clean NiSi(010) surface (indexed in Pnma with b as the shortest axis), Cl atom (bonded to W, and to Si of the surface; one of 2 alike) of intact adsorbed WOCl4, adsorbed at an areal density of 0.89/nm² by r2SCAN on r2SCAN+rVV10 geometries (remark: the thin slab distorts; the surface is metastable, as it has a lower form; at best metastable, as a reacted form is lower) => ground-state QTAIM charge of Cl -0.69 e, QTAIM charge of Cl in the presence of the core hole, including the hole's charge -0.07 e, number of electrons gained by the adsorbate on core-hole formation from Bader analysis, which overestimates the charge transfer 0.58
AlNi₃ in Pm3̄m, No. 221, Cᵢ diffusion, exposed to CH₄ and H₂ at 1 bar each, extrapolated from infinite dilution, ignoring compound formation by r2SCAN + harmonic transition-state theory (remark: not checked against measurements; run without spin, though r2SCAN would give the crystal moments; beyond the dilute limit, so only a formal value) => log10 permeability in atoms/(m·s) at 400 °C 2.5, log10 permeability in atoms/(m·s) at 800 °C 12.3